According to r²SCAN+D4, GaAl2As2Bi [P3m1] has a density of states N(E) averaged over approximately EF ± 0.2 eV of 0.032 states/eV per atom. According to DFT-r2SCAN, In₄NAsSb₂ [R3m] has a calculated band-gap energy of 0.00 eV. At the DFT-PBE level, AuAg [R-3m] (started as CuPt type) shows a V/N of 17.8 Å^3/atom. At the DFT-PBEsol level, CdPbZr₂S₆ [Pmm2] shows a formation energy per atom of -0.93 eV atom⁻¹. At the PET-OMat-S (machine-learned potential) level, CoNiAl2 [Cmmm] shows a K0 of 163 GPa. At the DFT-PBEsol level, CoPtNi₂Al₄ [I4/mmm] (biaxially strained by -1.5% in the (001) plane, cell otherwise fixed) shows a density of states N(E) averaged over approximately EF ± 0.2 eV of 0.531 states/eV per atom, a near-EF spin polarization of -21.86 % and a largest on-site spin moment of 0.656 Bohr magnetons. At the DFT-PBE level, hafnium carbide (HfC) [P6₃mc] shows a calculated minimum direct energy gap of 0.641 eV. At the GW (G₀W₀@PBE) level, ScVAs₂Br₂ [Pm] (+1.5% uniaxial deformation along [010]) shows a calculated band-gap energy of 1.09 eV. At the MACE-MPA-0 (machine-learned potential) level, AgSbOS [P3m1] (remark: without LO-TO splitting) shows a highest Γ-point phonon frequency of 730 cm⁻¹. According to DFT-PBEsol, CaHfLi₂Sn₄ [P4/mmm] (using the CaHfAg₂Sn₄ cell parameters) has a calculated band-gap energy of 0.00 eV. At the SevenNet-0+D3(BJ) (machine-learned potential) level, barium aluminum niobate (Ba₂AlNbO₆) [Fm3̄m] shows a formation energy per atom of -3.01 eV atom⁻¹. At the DFT-HSE06 level, K₂TaVO₆ [Fm3̄m] shows a calculated minimum direct energy gap of 1.859 eV. According to DFT-PBE, TiPtSi [F-43m] has a shear modulus (VRH average) of 67.73 GPa, a VRH-averaged elastic modulus E of 178.7 GPa, a C11 of 224.7 GPa, a C12 of 135.2 GPa and a C44 of 89.41 GPa. At the r²SCAN+D3(BJ) level, W2SSe2Te [Cm] (+2.4% shear strain between [001] and [010]) shows a calculated minimum direct energy gap of 1.361 eV. According to DFT-PBE, HfTiSi₄ [F222] (2.5 GPa) has a density of states N(E) averaged over approximately EF ± 0.2 eV of 0.347 states/eV per atom. At the DFT-PBEsol level, Ba₇CaHf₈O₂₄ [Pm3̄m] (remark: doubtful) shows a directional harmonic mean hole mass ⟨1/mh*⟩⁻¹ of 1.201 m₀.